An O atom (bonded to 1 In and 2 Ga; 3.37 Å from the defect) at an O vacancy (charge 0; the missing O was bonded to 3 In and 1 Ga; nearest metals In at 1.6 Å, In at 2.2 Å, In at 2.5 Å, Ga at 2.6 Å and Zn at 3.4 Å) in low-density amorphous InGaZnO4 (4.75 g/cm³) was studied in LAK on r2SCAN geometries (remark: such values missed their lab check; a learned potential made the glass), where its ¹⁷O quadrupolar coupling constant C_Q equals 3.70 MHz.